Crystal  Symmetry  System  Functional  Result  experiment
SnRbCsI6  P42/mmc  -  PBEsol  crystallographic density Dx 4.795 g cm⁻³; average nearest-neighbor distance ⟨dNN⟩ 3.135 Å; lattice parameter a 8.170 Å; c-axis length 11.40 Å  -
AuPdMn2Sb2  P-4m2  -  PBEsol  crystallographic density Dx 8.966 g cm⁻³; average nearest-neighbor distance ⟨dNN⟩ 2.678 Å; lattice parameter a 4.400 Å; c-axis length 6.283 Å; mean Pd-site bond distance (CN = 8) 2.669 Å  -
half-Heusler PtTiGe  -  -0.75% [110] uniaxial strain  HSE06  crystallographic density Dx 10.08 g cm⁻³; average nearest-neighbor distance ⟨dNN⟩ 2.562 Å; min. Pt–1NN distance 2.561 Å; longest Pt–neighbour distance in the first coordination sphere 2.569 Å; avg. transverse strain εT 0.236 %  -
Al5N3As2  R3m  -  r2SCAN  crystallographic density Dx 3.670 g cm⁻³; average nearest-neighbor distance ⟨dNN⟩ 2.077 Å; lattice parameter a 3.159 Å; c-axis length 51.32 Å; mean first-shell distance at the Al site 2.133 Å  -
C2HgN2Te2  C2/m  -  HSE06+D3  crystallographic density Dx 4.469 g cm⁻³; average nearest-neighbor distance ⟨dNN⟩ 1.624 Å; lattice parameter a 11.77 Å; b 4.434 Å; c-axis length 7.296 Å; angle β between the conventional lattice vectors a and c 97.59 degrees  -
Ga2MgGeN4  Pmm2  -  HSE06  crystallographic density Dx 5.237 g cm⁻³; average nearest-neighbor distance ⟨dNN⟩ 1.880 Å  -
RbLi2LaCl6  R-3  -  PBEsol  crystallographic density Dx 2.496 g cm⁻³; average nearest-neighbor distance ⟨dNN⟩ 2.639 Å; lattice parameter a 6.665 Å; c-axis length 23.40 Å; mean La-site bond distance (CN = 6) 2.762 Å  -
MoTa2Si2C5  P3m1  21% unlike-species pairs, P3m1 ordering  r2SCAN  crystallographic density Dx 7.704 g cm⁻³; average nearest-neighbor distance ⟨dNN⟩ 1.970 Å; lattice parameter a 3.210 Å; c-axis length 27.73 Å  -
Ag3Ti2  Cmcm  -  r2SCAN  crystallographic density Dx 8.173 g cm⁻³; average nearest-neighbor distance ⟨dNN⟩ 2.830 Å; lattice parameter a 14.27 Å; b 5.067 Å; c-axis length 4.712 Å; closest interatomic contact involving silver 2.855 Å  -
CuAsS  Pbcn  -  r2SCAN  crystallographic density Dx 4.903 g cm⁻³; average nearest-neighbor distance ⟨dNN⟩ 2.274 Å; lattice parameter a 11.37 Å; b 6.551 Å; c-axis length 18.60 Å; mean S-site bond distance (CN = 4) 2.284 Å  CuAsS (lautite, Pna21): density 4.9 g/cm³ (measured)
Y4SnPTe2  Cmmm  P2/m order with 62% unlike pairs  r2SCAN  crystallographic density Dx 5.682 g cm⁻³; average nearest-neighbor distance ⟨dNN⟩ 2.977 Å  -
AuAgK2S2  P-6m2  -  r2SCAN  crystallographic density Dx 4.989 g cm⁻³; average nearest-neighbor distance ⟨dNN⟩ 2.792 Å; lattice parameter a 4.324 Å; c-axis length 9.191 Å; mean S-site bond distance (CN = 3) 2.496 Å  -
MoDyO4  I41/amd  -  PBEsol  crystallographic density Dx 6.199 g cm⁻³; average nearest-neighbor distance ⟨dNN⟩ 1.887 Å; lattice parameter a 7.290 Å; c-axis length 6.501 Å; mean Dy-site bond distance (CN = 8) 2.410 Å  -
CuCdF5  C2/m  -  PBEsol  crystallographic density Dx 4.863 g cm⁻³; average nearest-neighbor distance ⟨dNN⟩ 1.923 Å; lattice parameter a 9.796 Å; b 3.783 Å; c-axis length 6.323 Å; angle β between the conventional lattice vectors a and c 127.8 degrees  -
CrV2NbN4  C2/m  -  PBEsol  crystallographic density Dx 6.979 g cm⁻³; average nearest-neighbor distance ⟨dNN⟩ 2.018 Å; lattice parameter a 9.896 Å; b 2.950 Å; c-axis length 5.002 Å; angle β between the conventional lattice vectors a and c 99.29 degrees  -
LuBaTe2F  P4/mmm  -  r2SCAN  crystallographic density Dx 6.349 g cm⁻³; average nearest-neighbor distance ⟨dNN⟩ 2.794 Å; lattice parameter a 5.939 Å; c-axis length 4.349 Å; mean Lu-site bond distance (CN = 2) 2.175 Å  -